First-principles data

rev-vdW-DF2 run on bare Pd(111), ordered monolayer of the thiol C12H26S (R-SH → RS* + ½ H2, R = dodecyl), 3.81 molecules per nm², 1 per cell (remark: not checked against measurements; r2SCAN+rVV10's magnetism here may be an artefact) finished: ΔE_rxn per molecule (vs uncoated surface + gas, negative if favourable) = -2.62 eV, reaction energy per unit area relative to the uncoated surface and gas-phase molecules (negative = favorable) = -10.0 eV/nm², bare-substrate work function = 5.59 eV